Crystal  Symmetry  Case  Functional  Remark  Result  measured
clean RuAl(110)  -  Cl atom (bonded to 2 Al and 2 Ru of the surface) of reacted PCl3 (split into P (on Al and Ru) and 3 × Cl (on Al and Ru)), coverage 1.00 per nm²  RPBE ΔSCF on r²SCAN+rVV10 geometries  its lab check passed, but had no case like this; other products may be lower  Cl 2p3/2 binding energy (referenced to the Fermi level, calibrated to one measured line) 198.96 eV  -
β-gallium(III) oxide  C2/m  N dopant on an O site, on the 4i site with 3 Ga neighbours at a mean 1.87 Å  HSE06  the host's gap may be too narrow; not checked against measurements  (0/+) CTL above the VBM 1.66 eV; (0/+) CTL below the CBM 2.57 eV; (-/0) CTL above the VBM 2.98 eV; (-/0) CTL below the CBM 1.25 eV  Ga2O3 (β, C2/m): defect level above the valence band 0.165 eV (film, for N, acceptor)
tetragonal zirconium trialuminide  I4/mmm  H interstitial, D023 structure  RPBE + defect scattering theory  not checked against measurements  isotropic average of the dilute-limit defect resistivity per at.% 2.66 μΩ cm per at.%  -
amorphous phase of In-Ga-Zn-O with 1:3:2 cation stoichiometry  -  Zn atom (neighbours O at 2.00, 2.06, 2.13 and 2.17 Å; H at 1.85 Å; nearest metal Ga at 3.01 Å; 1.85 Å from the defect) at interstitial H (charge 0; as H on metal; nearest metals Zn at 1.9 Å, Zn at 2.5 Å, Ga at 2.5 Å, Zn at 2.7 Å and Ga at 3.0 Å)  HSE06 on r²SCAN geometries  a learned potential made the glass; the structure isn't a minimum in HSE06; this form is never the stable one in HSE06  N$_s$↑ − N$_s$↓ in the atom's PAW sphere -0.002 electrons; p contribution to the atom's net spin in its projector augmented-wave (PAW) sphere 0.016 electrons; d contribution to the atomic spin moment inside the PAW sphere 0.039 electrons  -
PF$_3$⁻ + IrH(PF$_3$)$_3$ fragmentation channel in DEA to gaseous IrH(PF$_3$)$_4$  -  -  ωB97M-V//ωB97X-D3(BJ)  not checked against measurements  0 K thermochemical threshold energy 2.22 eV  -
cubic copper  Fm$\bar{3}$m  Sb_Cu at the (111) extrinsic stacking fault  r2SCAN  not checked against measurements  E$_{seg}$ at the site nearest the fault plane, negative for binding -0.137 eV  -
the reaction Ni(dmap)2(g) + 2 SiH2I2(g) → NiSi2(s) + 2 CH3N(CH3)CH2C(CH3)O(g) + H2(g) + 4 HI(g)  -  dmap: 1-dimethylamino-2-propoxide  r²SCAN+rVV10//rev-vdW-DF2  this method missed its lab check, putting depositions too far uphill  reaction energy (electronic) 2.77 eV; free energy change of the reaction at 200 °C, 1 bar of each gas -0.70 eV; free energy change of the reaction at 300 °C, 1 bar of each gas -1.32 eV; free energy change of the reaction at 400 °C, 1 bar of each gas -1.94 eV  -
Ir(111), with a quarter layer of O in fcc hollows (2×2)  -  adsorbed product of the step Ru(EtCp)2 → C14H17Ru* + H* (Ru(EtCp)2 dissociates at a C-H bond of an ethyl's CH3), coverage 0.98 per nm²  r²SCAN on r²SCAN+rVV10 geometries  the product may have lower forms  post-adsorption work function φ 4.49 eV  -
zinc-blende silicon carbide  -  P dopant on a C site, charge +1, no free-carrier scattering, 1e20 defects/cm³  r²SCAN + T-matrix and Boltzmann transport  this method missed its lab check on dopants that give free carriers; the defect's scattering is probably a little low; may not be converged in the phonon mesh  thermal conductivity (lattice part, 200 K) 545 W m⁻¹ K⁻¹; thermal conductivity (lattice part, 400 K) 239 W m⁻¹ K⁻¹; thermal conductivity (lattice part, 600 K) 158 W m⁻¹ K⁻¹  -
hydroxylated α-cristobalite SiO$_2$(101) (4.9 OH/nm², single silanols)  -  etch step (*O)3SiF + CHF3(g) → (*O)2SiF2 + *OCHF2 (CHF3 breaking the Si-O back bond), 1.63 nm² cell  transition-state theory on rev-vdW-DF2//r²SCAN+rVV10  r2SCAN+rVV10 missed its lab check on barriers  log₁₀ of the barrier-crossing rate (s⁻¹ per free site) from the gas phase at 25 °C and 1 Torr -39.4; log₁₀ of the barrier-crossing rate (s⁻¹ per free site) from the gas phase at 250 °C and 1 Torr -21.8; log₁₀ of the barrier-crossing rate (s⁻¹ per free site) from the gas phase at 600 °C and 1 Torr -12.2; log10 k (k in s⁻¹, reaction from the adsorbed state, 25 °C) -33.5; log10 k (k in s⁻¹, reaction from the adsorbed state, 250 °C) -14.0; log10 k (k in s⁻¹, reaction from the adsorbed state, 600 °C) -3.6  -
P42/nmc-phase ZrO$_2$ with 4.69% O-site vacancies left uncompensated  -  stress-free, Zr32O61 cell  r²SCAN+rVV10  -  cell volume normalized per cation site 33.36 Å3  -
conversion of CH$_3$C(O)OOH and SiH(OH)(SiH$_3$)$_2$ to CH$_3$COOH and SiH(OH)(SiH$_3$)(OSiH$_3$) in an aqueous medium  -  undissociated molecules at 1 mol/L in pure water, no explicit solvent  DLPNO-CCSD(T)/CBS//B3LYP-D4 plus ωB97M-V/SMD solvation  checked against only a few measurements  Δ$_r$G(25 °C) -537.1 kJ/mol  -